Calculated properties

With LAK, we obtain for TaPt2Cu (P4/mmm) a density of states within about 0.2 eV of the Fermi level of 0.515 states/eV per atom and a mean Fermi velocity of 5.489 10⁵ m/s.
Calculations on Au6PbBi (Pmm2) with MS0 yield a density of states within about 0.2 eV of the Fermi level of 0.305 states/eV per atom.
With TPSS, we obtain for orthorhombic Cr3C2 (Cmcm) (+2.4% uniaxial strain along [010], other dimensions held) a density of states within about 0.2 eV of the Fermi level of 0.739 states/eV per atom.
Calculations on cubic MnIrCoGe (F-43m) with HSE12s yield a density of states within about 0.2 eV of the Fermi level of 0.322 states/eV per atom, a spin polarisation near the Fermi level of 6.88 %, a shear modulus (Hill average) of 71.57 GPa, a Young's modulus (Hill average) of 187.2 GPa, an elastic constant C11 of 222.8 GPa and an elastic constant C12 of 132.7 GPa.
Calculations on B2 YbZn (Pm-3m) with DFT-LDA (remark: doubtful: the average over energy may be far from the value at the Fermi level itself, and can even change the other way) yield a density of states within about 0.2 eV of the Fermi level of 1.267 states/eV per atom.
With r2SCAN meta-GGA, we obtain for orthorhombic Ni3Cu2Ga (Cmmm) (+2% uniaxial strain along [001]) a density of states within about 0.2 eV of the Fermi level of 0.555 states/eV per atom, an energy relative to the unstrained cell of 0.893 meV/atom and a uniaxial stress, positive in tension of 1.245 GPa.
With LAK, we obtain for NbWCN (Pm) (-1% biaxial strain in the (001) plane) a density of states within about 0.2 eV of the Fermi level of 0.277 states/eV per atom.
With AM05, we obtain for Co3IrGe4 (C2/m) a density of states within about 0.2 eV of the Fermi level of 0.550 states/eV per atom.
Calculations on monoclinic PdOF3 (C2/m) with DFT-LDA yield a density of states within about 0.2 eV of the Fermi level of 0.872 states/eV per atom.
Calculations on Ga3AlPSb3 (R3m) (+0.5% biaxial strain in the (0001) plane) with HSE06 hybrid DFT yield a density of states within about 0.2 eV of the Fermi level of 0.020 states/eV per atom.
Calculations on UCoSb (F-43m) with r2SCAN+SOC yield a density of states within about 0.2 eV of the Fermi level of 1.633 states/eV per atom, a largest spin moment on one atom of 2.097 μB and a largest orbital moment on one atom, in size of 1.598 μB.
With DFT (PBEsol), we obtain for tetragonal CaLaFe4Ge4 (P4/mmm) (on the lattice of CaLaRu4Ge4) a density of states within about 0.2 eV of the Fermi level of 0.714 states/eV per atom.
With MN15-L, we obtain for tetragonal TiPd (P4/nmm) (on the lattice of TiAu) a density of states within about 0.2 eV of the Fermi level of 0.958 states/eV per atom and a mean Fermi velocity of 2.722 10⁵ m/s.
Calculations on Sc4AlInSi4 (P4/m) (+6.75% shear strain between [110] and [001]) with r2SCAN meta-GGA yield a density of states within about 0.2 eV of the Fermi level of 0.347 states/eV per atom, an energy relative to the unstrained cell of 23.23 meV/atom and a shear stress of 6.112 GPa.
Calculations on cubic ZrFe2Sn (Fm-3m) (on the lattice of ZrRu2Sn) with DFT (PBEsol) yield a density of states within about 0.2 eV of the Fermi level of 1.575 states/eV per atom, a mean Fermi velocity of 1.831 10⁵ m/s, a spin polarisation near the Fermi level of -52.33 % and a largest spin moment on one atom of 1.682 μB.
With r2SCAN meta-GGA, we obtain for tetragonal InSe (I4/mmm) (-2% biaxial strain in the (110) plane) a density of states within about 0.2 eV of the Fermi level of 0.045 states/eV per atom, an energy relative to the unstrained cell of 9.588 meV/atom and a mean in-plane stress, positive in tension of -3.197 GPa.
With MN12-SX, we obtain for tetragonal ZnGeAs2 (P-4m2) a density of states within about 0.2 eV of the Fermi level of 0.026 states/eV per atom.
Calculations on rhombohedral CoSc2O (R-3m) (-3% uniaxial strain along [0001], other dimensions held) with r2SCAN meta-GGA yield a density of states within about 0.2 eV of the Fermi level of 0.650 states/eV per atom, a mean Fermi velocity of 3.255 10⁵ m/s, an energy relative to the unstrained cell of 9.756 meV/atom and a uniaxial stress, positive in tension of -8.181 GPa.
Calculations on rhombohedral Sc4Ag2MgAl (R-3m) with LDA (VWN) yield a density of states within about 0.2 eV of the Fermi level of 1.127 states/eV per atom.
With WC, we obtain for tetragonal AuInSn4 (I-4m2) a density of states within about 0.2 eV of the Fermi level of 0.554 states/eV per atom.
Calculations on orthorhombic Cu2In3Sn (Cmmm) with r2SCAN meta-GGA yield a density of states within about 0.2 eV of the Fermi level of 0.395 states/eV per atom.
Calculations on Ru3Co2Rh3 (Pmm2) (at 5 GPa) with r2SCAN meta-GGA yield a density of states within about 0.2 eV of the Fermi level of 1.030 states/eV per atom, a spin polarisation near the Fermi level of 4.64 % and a largest spin moment on one atom of 1.829 μB.
With PBEsol+SOC, we obtain for CoV (Pm-3m) (-0.5% uniaxial strain along [110]) a density of states within about 0.2 eV of the Fermi level of 1.086 states/eV per atom, a largest spin moment on one atom of 1.173 μB and a largest orbital moment on one atom, in size of 0.037 μB.
Calculations on tetragonal Nb3Ag (P4/nmm) with MGGAC yield a density of states within about 0.2 eV of the Fermi level of 0.794 states/eV per atom.
With WC+SOC, we obtain for hexagonal close-packed Ta a density of states within about 0.2 eV of the Fermi level of 1.368 states/eV per atom.
With r2SCAN+D3(BJ), we obtain for orthorhombic ZrSeTe (Immm) (at 4.5 GPa) a density of states within about 0.2 eV of the Fermi level of 0.641 states/eV per atom.
With DFT (PBEsol), we obtain for rhombohedral In2Al3N3P2 (R3m) (+3% uniaxial strain along [0001]) a density of states within about 0.2 eV of the Fermi level of 0.180 states/eV per atom, an energy relative to the unstrained cell of 9.133 meV/atom and a uniaxial stress, positive in tension of 5.590 GPa.
Calculations on IrPt4Ni3 (I4/mmm) with r2SCAN+rVV10 yield a density of states within about 0.2 eV of the Fermi level of 1.076 states/eV per atom, a spin polarisation near the Fermi level of -46.53 % and a largest spin moment on one atom of 0.916 μB.
With WC, we obtain for rhombohedral Al2HfVN4 (R3m) a density of states within about 0.2 eV of the Fermi level of 0.215 states/eV per atom.
Calculations on tetragonal Ba2In7Sn (P-4m2) with DFT-LDA yield a density of states within about 0.2 eV of the Fermi level of 0.297 states/eV per atom.
Calculations on tetragonal Mo3Al4 (I4/mmm) (on the lattice of Fe3Al4) with r2SCAN+rVV10 yield a density of states within about 0.2 eV of the Fermi level of 0.595 states/eV per atom.
Calculations on A15 Cr3Ge (-4.5% biaxial strain in the (111) plane) with DFT-LDA (remark: doubtful: the average over energy may be far from the value at the Fermi level itself, and can even change the other way) yield a density of states within about 0.2 eV of the Fermi level of 0.732 states/eV per atom.